DFT results

ScPt7P2 in I4/mmm / r2SCAN / average Bader charge of Sc: 1.74 e / average Bader charge of Pt: -0.34 e / average Bader charge of P: 0.31 e
C14H17NO3 in Cc / r2SCAN+rVV10 / number of 2p electrons per carbon atom in filled states: 2.8 / DOS-weighted average of E − E$_{VBM}$ over occupied C 2p states: -5.17 eV / number of 1s electrons per hydrogen atom in filled states: 0.7 / DOS-weighted average of E − E$_{VBM}$ over occupied H 1s states: -5.78 eV / number of 2p electrons per oxygen atom in filled states: 4.7 / DOS-weighted average of E − E$_{VBM}$ over occupied O 2p states: -3.97 eV
triclinic C$_{11}$H$_{8}$Cl$_{2}$CuN$_{2}$O in P$\bar{1}$ / r2SCAN+rVV10 / magnitude of e²qQ/h at the O site: 11.0 MHz / highest O NQR frequency: 3.27 MHz
orthorhombic MoCa$_{3}$N$_{4}$ in Pmn2$_{1}$ / HSE06 / theoretical energy gap: 3.73 eV
tetragonal Pt$_{9}$MnSb$_{2}$ in P4/mmm / r2SCAN / average volume per atom: 16.1 Å3/atom
Tb3Mn2C6 in P63/m / r2SCAN / plasma frequency ω$_{p}$: 2.27 eV / Fermi-surface rms average of v$_{F}$: 3.66 ×10⁵ m/s / product of electrical resistivity ρ and carrier mean free path λ: 37.0 ×10⁻¹⁶ Ω m² / ħω_p,min: 1.99 eV / maximum Drude plasma frequency: 2.40 eV / figure of merit ρλ along the optimal transport axis: 34.5 ×10⁻¹⁶ Ω m²
CuPtSe3 in C2/m / r2SCAN / absorptive part ε$_{2}$ of the interband dielectric function averaged from 800 to 2500 nm: 15
monoclinic CrBiCaO$_{5}$ in P2$_{1}$/c / r2SCAN+U / number of 6s electrons per bismuth atom in filled states: 1.7 / DOS-weighted average of E − E$_{VBM}$ over occupied Bi 6s states: -9.38 eV / number of 6p electrons per bismuth atom in filled states: 1.3 / DOS-weighted average of E − E$_{VBM}$ over occupied Bi 6p states: -4.73 eV / number of 3d electrons per chromium atom in filled states: 3.9 / DOS-weighted average of E − E$_{VBM}$ over occupied Cr 3d states: -4.85 eV
tetragonal UKSi$_{2}$O$_{7}$ in P4/mbm / r2SCAN+U / Pugh's ratio B/G: 2.30 / speed of longitudinal sound waves: 6.46 km/s / shear wave velocity: 3.39 km/s / mean sound velocity v$_{m}$: 3.79 km/s / θ$_{D}$: 449 K / κ$_{L}$,min: 1.2 W/m-K
orthorhombic RhCaCsF$_{6}$ in Imma / r2SCAN shifted to the HSE06 gap / long-wavelength refractive index: 1.55 / high-frequency relative permittivity: 2.40 / refractive index at 589 nm: 1.57 / long-wavelength refractive-index anisotropy: 0.073 / Δn(589 nm): 0.104 / Abbe coefficient: 29
ThCr2Si2-type Ni$_{2}$LaAs$_{2}$ / r2SCAN / imaginary part of the interband dielectric function at 0.5 eV: 52 / imaginary part of the interband dielectric function at 0.75 eV: 46 / imaginary part of the interband dielectric function at 1 eV: 30 / imaginary part of the interband dielectric function at 1.25 eV: 22 / imaginary part of the interband dielectric function at 1.5 eV: 16 / imaginary part of the interband dielectric function at 2 eV: 10
Ca3Pt2Au in Cmmm / r2SCAN / imaginary part of the interband dielectric function at 3 eV: 5.3 / imaginary part of the interband dielectric function at 5 eV: 4.3